| Crystal | Space group | System | Functional | Remark | Highest optical phonon frequency at Γ [cm⁻¹] |
|---|---|---|---|---|---|
| SrZn2GaSi | I4mm | - | PET-OMat-S (machine-learned potential) | without LO-TO splitting | 293 |
| MgC2 | P42/mnm | ε_biax = +1% in the (001) plane | PBEsol | without LO-TO splitting | 1915 |
| NaRhTe2 | P-3m1 | - | PET-MAD-S 1.6 (machine-learned potential) | without LO-TO splitting | 203 |
| Mg3V2O8 | Cmce | +0.5% biaxial strain in the (001) plane | r2SCAN | without LO-TO splitting | 922 |
| VNa2KO4 | I-42m | under 2.5 GPa pressure | r2SCAN | without LO-TO splitting | 842 |
| Al2GaInN4 | R3m | - | PBEsol | without LO-TO splitting | 766 |
| AlB2-type NbB2 | - | ε_biax = +0.8% in the (10-10) plane | PBEsol | without LO-TO splitting | 819 |
| Hf5Mg | P4/mmm | - | HSE06 | without LO-TO splitting | 234 |